{"formula": "monoclinic SrMnP2O8", "sg": "C2/m", "xc": "r²SCAN+U", "valence-band separation Ev1 − Ev2 within the VBM spin channel [eV]": 0.04}
{"formula": "orthorhombic AuRhLa3", "sg": "Cmcm", "xc": "DFT-r2SCAN", "plasma frequency [eV]": 2.73, "r.m.s. Fermi speed [×10⁵ m/s]": 3.14, "ρ0 × λ [×10⁻¹⁶ Ω m²]": 22.2, "minimum plasma frequency [eV]": 2.57, "maximum plasma frequency [eV]": 2.93, "product of bulk resistivity and mean free path (ρ0λ) along the optimal axis [×10⁻¹⁶ Ω m²]": 20.0}
{"formula": "monoclinic Ir2Zr6N", "sg": "P21/c", "xc": "DFT-r2SCAN", "Zr 4d orbital occupancy per atom": 2.9, "occupied Zr 4d band center relative to the Fermi level [eV]": -2.26, "Ir 5d orbital occupancy per atom": 7.9, "occupied Ir 5d band center relative to the Fermi level [eV]": -3.46, "N 2p orbital occupancy per atom": 4.1, "occupied N 2p band center relative to the Fermi level [eV]": -4.96}
{"formula": "tetragonal Bi2La4N", "sg": "I4/mmm", "xc": "r²SCAN+rVV10", "real part of the dielectric constant at a wavelength of 633 nm": 7.1, "imaginary dielectric function ε2(633 nm)": 8.2}
{"formula": "monoclinic Na2CuCO7P", "sg": "P21/m", "xc": "DFT-r2SCAN", "conduction-band effective mass [m₀]": 8.50}
{"formula": "orthorhombic Zn2Eu", "sg": "Imma", "xc": "DFT-r2SCAN", "maximum ρλ over the transport axes [×10⁻¹⁶ Ω m²]": 26.1}
{"formula": "tetragonal LiFrS", "sg": "P4/nmm", "xc": "DFT-HSE06", "computed bandgap [eV]": 3.24}
{"formula": "monoclinic Pt2MgK2O6", "sg": "C2/m", "xc": "DFT-r2SCAN", "K 3p orbital occupancy per atom": 5.9, "VBM-referenced center of mass of the occupied K 3p partial DOS [eV]": -12.95, "Pt 5d orbital occupancy per atom": 7.7, "VBM-referenced center of mass of the occupied Pt 5d partial DOS [eV]": -3.34, "O 2p orbital occupancy per atom": 5.0, "VBM-referenced center of mass of the occupied O 2p partial DOS [eV]": -3.20}
{"formula": "tetragonal Al4Ga2PtLa", "sg": "P4/mmm", "xc": "DFT-r2SCAN", "La 5d PDOS at EF (states/eV/La atom)": 0.27, "La 4f PDOS at EF (states/eV/La atom)": 0.13, "Pt 5d PDOS at EF (states/eV/Pt atom)": 0.044, "Ga 4s PDOS at EF (states/eV/Ga atom)": 0.024, "Ga 4p PDOS at EF (states/eV/Ga atom)": 0.20, "Al 3p PDOS at EF (states/eV/Al atom)": 0.17}
{"formula": "NaSr3TaS6", "sg": "R-3c", "xc": "r²SCAN shifted to the HSE06 gap", "computed excess of the optical onset over the energy gap [eV]": 0.02, "direct absorption edge (α = 10 μm⁻¹) [eV]": 2.36, "α_direct at λ = 589 nm [per μm]": 0.00, "ideal solar conversion efficiency of a 0.5 micron thick PV cell without phonon-assisted absorption [%]": 18.4}
{"formula": "monoclinic Pb4O2SBr2", "sg": "C2/m", "xc": "r²SCAN+SOC", "valence-band spin splitting [meV]": 0.00, "valence-band spin-splitting coefficient α [eV Å]": 0.00, "spin splitting ΔCB [meV]": 0.00, "linear spin-splitting coefficient of the conduction band [eV Å]": 0.00}
{"formula": "hexagonal Eu2IBr3", "sg": "P63mc", "xc": "r²SCAN+rVV10", "energy separation between the spin-up and spin-down valence band maxima [eV]": 3.03, "CBM offset between the two spin channels [eV]": 0.57}
{"formula": "trigonal FeGdPoO6", "sg": "P-31c", "xc": "r²SCAN+U", "magnetisation μ0M [T]": 1.16}
{"formula": "orthorhombic Ga5Ir6Ni", "sg": "Immm", "xc": "DFT-r2SCAN", "elastic stiffness C44 [GPa]": 102, "elastic stiffness C55 [GPa]": 73.2, "elastic stiffness C66 [GPa]": 109}
{"formula": "tetragonal BiSc2O", "sg": "P4/nmm", "xc": "DFT-r2SCAN", "Vzz at the Bi nucleus [×10²¹ V/m²]": 3.93, "electric field gradient asymmetry η at the bismuth nucleus": 0.00, "absolute value of eQV_zz/h at the bismuth nucleus [MHz]": 40.1, "highest Bi NQR frequency [MHz]": 6.68, "Vzz at the O nucleus [×10²¹ V/m²]": -1.85, "electric field gradient asymmetry η at the oxygen nucleus": 0.00}
{"formula": "hexagonal ZnTi3C2", "sg": "P63/mmc", "xc": "DFT-r2SCAN", "real part of the dielectric constant at a wavelength of 633 nm": 6.1, "imaginary dielectric function ε2(633 nm)": 11}
{"formula": "TlFe(CO3)2", "sg": "R-3", "xc": "DFT-HSE06", "computed minimum direct band gap [eV]": 3.29, "computed band gap with SOC [eV]": 3.15}
{"formula": "Y2CoAl8", "sg": "P4/mmm", "xc": "DFT-r2SCAN", "remark": "metallic, and in good metals electrons carry most of the heat", "B/G": 1.22, "vl [km/s]": 7.11, "shear sound velocity [km/s]": 4.45, "average speed of sound [km/s]": 4.90, "Debye temperature [K]": 559, "minimal lattice thermal conductivity (k_min) [W m-1 K-1]": 1.3}
{"formula": "In2SnTe4", "sg": "I-4", "xc": "r²SCAN+rVV10", "shortest In–Te distance [Å]": 2.80, "shortest Sn–Te distance [Å]": 3.14}
{"formula": "monoclinic GaRb2CsO3", "sg": "C2/m", "xc": "DFT-r2SCAN", "Ga 4p orbital occupancy per atom": 0.8, "VBM-referenced center of mass of the occupied Ga 4p partial DOS [eV]": -2.11, "O 2p orbital occupancy per atom": 5.2, "VBM-referenced center of mass of the occupied O 2p partial DOS [eV]": -0.96}
{"formula": "Na2Cr2TiS6", "sg": "C2/m", "xc": "DFT-r2SCAN", "conduction-band effective mass [m₀]": 3.60}
{"formula": "orthorhombic AlZnAg4", "sg": "Cmmm", "xc": "DFT-r2SCAN", "Ag 4d PDOS at EF (states/eV/Ag atom)": 0.044, "Zn 3d PDOS at EF (states/eV/Zn atom)": 0.005, "Al 3p PDOS at EF (states/eV/Al atom)": 0.45}
{"formula": "orthorhombic Cu4Hf3Si4", "sg": "Immm", "xc": "DFT-r2SCAN", "unscreened Drude plasma frequency ħω_p [eV]": 3.66, "lowest bare plasma energy over all polarisations [eV]": 3.29, "lowest plasmon frequency [eV]": 18.43, "solar absorptivity of the opaque material [%]": 48, "visible transmittance T_vis at a film thickness of 10 nm [%]": 21, "energy width ΔE of the hyperbolic window [eV]": 0.00}
{"formula": "tetragonal FeVTi2", "sg": "P4/mmm", "xc": "DFT-r2SCAN", "modulus of rigidity (G) [GPa]": 74.4, "elastic modulus (E) [GPa]": 191, "ν": 0.28, "density [g cm⁻³]": 5.87, "bulk modulus (K) [GPa]": 146, "universal elastic anisotropy index": 0.12}